Task: estimate the HSE06 ΔSCF on r²SCAN geometries result for a Be–S defect pair (BeGa–SO) in beta-Ga₂O₃ (No. 12) (charge +3, on the O site with 4 Ga at 1.87 to 2.07 Å and the Ga site with 6 O at 1.94 to 2.07 Å, atom: Be with 3 O at 1.58 to 1.65 Å and 1 S at 2.12 Å, part of the defect) (remark: such values missed their lab check, which had only other elements).
Answer: Be 1s BE shift referenced to the beryllium-on-gallium defect with charge -1 1.74 eV

Task: estimate the HSE06 ΔSCF on r²SCAN geometries result for a Be–Li defect pair (Be_Ga–Liᵢ) in GaN (charge 0, atom: Be with 4 N at 1.70 to 1.97 Å and 1 Li at 2.10 Å, part of the defect) (remark: such values missed their lab check, which had only other elements).
Answer: Be 1s BE shift referenced to the beryllium-on-gallium defect with charge -1 0.72 eV